Within LDA, Nb-site Ti (Ti<sub>Nb</sub>) (site 4 of 6) in Nb<sub>6</sub>AsP<sub>5</sub> in Cm (site fraction 1/18) is found to have a theoretical ε(lowest unoccupied) − ε(highest occupied) of 0.000 eV. Within GFN1-xTB (tight binding), Ge-site Al (Al<sub>Ge</sub>) (site 2 of 5) in ordered Ge<sub>0.625</sub>Si<sub>0.375</sub> in P3m1 (site fraction 1/20) is found to have a theoretical ε(lowest unoccupied) − ε(highest occupied) of 0.000 eV. Within rVV10, Bi-site Pb (Pb<sub>Bi</sub>) (6-fold site) in Bi<sub>2</sub>TeI in R-3m (ε<sub>biaxial</sub> = -1.6%, strain plane (0001) in the ordered-cell basis, Pb doping level 25%) is found to have a theoretical ε(lowest unoccupied) − ε(highest occupied) of 0.000 eV. Within PBE, Ga-site Zn (Zn<sub>Ga</sub>) in Co<sub>3</sub>GaSnS<sub>2</sub> in R-3m (site fraction 1/4) is found to have a theoretical ε(lowest unoccupied) − ε(highest occupied) of 0.000 eV.